CaGaRh (P4/nmm) by r2SCAN => resistivity–mean free path product along the worst axis 118 ×10⁻¹⁶ Ω m²
Ta4Mn5Al (P4/mmm) by r2SCAN => logarithmic volume derivative of the magnetic moment 1.08, bulk modulus B 186 GPa